Q: What does DFT-PBEsol give for LiO (space group P42/mmc) (on the lattice of AgO)?
A: The lowest zone-center optical phonon frequency (negative if imaginary) is -136.7 cm⁻¹.

Task: estimate the revPBE result for Bi2FeAlO6 (space group Pmm2) (+2% biaxial strain in the (001) plane) (remark: not the ground state).
Answer: largest local spin magnetic moment μ_spin 3.446 μB